Simulation summary

1. AlAs, O–vacancy complex (O_As–V_Al), defect charge -2, point group C3v: r²SCAN mean bond length d_O–Al from the defect O to its 3 nearest Al atoms (64-atom host supercell, 1×1×1 k-mesh) 1.928 Å, total spin moment m_spin 0 μB
2. AlN, Ge–O complex (Ge_Al–O_N), charge state 0, Cs symmetry: r²SCAN average O–Al bond length over 3 bonds to the defect O 1.803 Å, total spin moment m_spin 0 μB